BiCdSbTe4, sheet, keeping the MnBiSbTe4 lattice
functional: PBEsol
ionisation energy: 4.8 eV

zinc-blende BP in F-43m, +2.25% biaxial strain in the (001) plane, other dimensions held
functional: PBE
mean nearest-neighbour (NN) spacing: 1.999 Å
smallest first-neighbour distance of boron: 1.999 Å
d_max from B to its first coordination shell: 1.999 Å

Mg3Y2In3 in P-6m2
functional: PBEsol
DOS within ~0.2 eV of EF: 0.652 states/eV per atom

CrMnV2O8 in C2/m, +1% biaxial strain in the (001) plane
functional: LDA
computed energy gap: 0.0 eV

AlGaInP3 in Imm2
functional: GFN1-xTB (tight binding)
remark: without LO-TO splitting
top zone-centre optical mode: 379 cm-1

Li2InAlTe4 in I-4
functional: PBE
hole effective mass (harmonic mean over directions): 0.388 m₀

GeSc4Te7 in P-3m1
functional: rev-vdW-DF2
electron effective mass m*: 0.59 m₀

InO3Sc in R3c, (0001) biaxial strain, ε = +1.2%
functional: PET-MAD-S 1.6 (machine-learned potential)
V/N: 12 Å^3/atom